First-principles data

Compound	Space group	System	Theory	Density of states within about 0.2 eV of the Fermi level [states/eV per atom]
Zr2MoCu	P4/mmm	(110) surface, 4.7 Å film	LDA	0.849
Au	R-3m	(0001) surface, 21.4 Å film	PBEsol+D3(BJ)	0.313